First-principles data

compound, space group, system, functional, conduction-band effective mass [m₀]
tantalum pentoxide (Ta2O5), "Pbam, orthorhombic", "[100], [010] shear strain component = +1.2%", PBEsol, 0.69
strontium bismuth tantalum oxide (Sr2BiTaO6), "Pmm2, orthorhombic", -, r2SCAN, 2.40